Simulation summary

Calculations on the gas-phase dissociative ionization e⁻ + Zr(OiPr)4 → Zr(OiPr)3⁺ + OiPr + 2 e⁻ with PBE0-D3(BJ)//ωB97X-D3(BJ) (remark: not checked against measurements) yield a reaction threshold energy from thermochemistry at 0 K of 10.36 eV.

With r²SCAN+rVV10, we obtain for the reaction O-H* + HfCl4 → O-HfCl3* + HCl at a full inhibitor layer of (3-aminopropyl)triethoxysilane (bound by APTES + H* → SiC7H18NO2* + C2H6O; 1.4 per nm²) on amorphous SiO2 with 4.1 OH per nm² (1.45 nm² cell) (remark: not checked against measurements; from a constrained structure, not a true saddle; one patch of a glass that a learned potential made; the products lie above the transition state; the slab has a lower form) a TS energy relative to separated reactants of -0.80 eV and an inhibitor-induced shift in transition-state energy (inhibited minus uninhibited surface, each at its best site) of -0.07 eV.

Calculations on the reaction MoCl5 → MoCl4* + Cl* at a full inhibitor layer of trimethoxy(propyl)silane (bound by Si(nPr)(OMe)3 + H* → SiC5H13O2* + CH4O; 2.0 per nm²) on a-TiO<sub>2</sub> with a surface OH coverage of 4.1 per nm² (1.46 nm² cell) with optB88-vdW//r²SCAN+rVV10 (remark: not checked against measurements; one patch of a glass that a learned potential made) yield a reaction energy with the products still adsorbed, referenced to the separated reactants of -1.54 eV.

With DFT-PBEsol, we obtain for the band of the rock of SiH3 bonded to Si (2 modes per cell) at the reacting site after the step SiH4(g) → SiH3* + H* (at an adatom and the nearest rest atom (bare Si and bare Si)) on clean Si(111)-2×2 with adatoms (1.5 nm² cell) (remark: the product may have lower forms) a mean harmonic wavenumber weighted by IR intensity of 487 1/cm.

Calculations on an ordered monolayer of the thiol C11H25NS (R-SH → RS* + ½ H2, R = 11-aminoundecyl) on unmodified copper (111) (5.21 molecules per nm², 2 per cell) with optB88-vdW on rev-vdW-DF2 geometries (remark: not checked against measurements; without the metal adatoms that real thiolates bind) yield a ΔE<sub>rxn</sub> per molecule (vs uncoated surface + gas, negative if favourable) of -2.45 eV.

Calculations on the elementary step Ir(CH<sub>2</sub>CHCH<sub>2</sub>)<sub>2</sub>* + O* → Ir(CH<sub>2</sub>CHCH<sub>2</sub>)(CH<sub>2</sub>CCH<sub>2</sub>)* + OH* on Ir(211) with r²SCAN+rVV10//rev-vdW-DF2 (remark: this method puts whole depositions too far uphill) yield a reaction energy for separately adsorbed reactants and products of -0.18 eV.

With LAK on r²SCAN geometries, we obtain for an O atom (neighbours Ga at 1.84 Å (which has 3 O), Ga at 1.85 Å (4 O), Zn at 1.99 Å (4 O), Zn at 2.47 Å (5 O); 2.96 Å from the defect) at an O vacancy (charge +1; the missing O was bonded to 2 Ga and 1 Zn; nearest metals Ga at 1.6 Å, Ga at 1.9 Å, Zn at 2.2 Å, Zn at 3.0 Å and Zn at 3.4 Å) in amorphous Ga-Zn oxide (Ga:Zn = 1:5) (remark: a learned potential made the glass; the structure isn't a minimum in HSE06; this form is never the stable one in HSE06) a spin-up minus spin-down s-electron count in the atomic PAW sphere of 0.003 electrons and a spin-up minus spin-down p occupancy of the atom's PAW sphere of 0.053 electrons.

With rev-vdW-DF2, we obtain for the reaction Rh(acac)(CO)2(g) + 1/2 H2(g) → Rh(s) + CH3CCH(g) + CH2CO(g) + 2 CO(g) + H2O(g) (acac: acetylacetonate) (remark: this method missed its lab check, putting depositions too far uphill) an electronic energy of reaction of 4.47 eV, a Gibbs free energy of reaction at 200 °C and 1 bar partial pressure of each gas of 1.53 eV, a Gibbs free energy of reaction at 300 °C and 1 bar partial pressure of each gas of 0.97 eV and a Gibbs free energy of reaction at 400 °C and 1 bar partial pressure of each gas of 0.42 eV.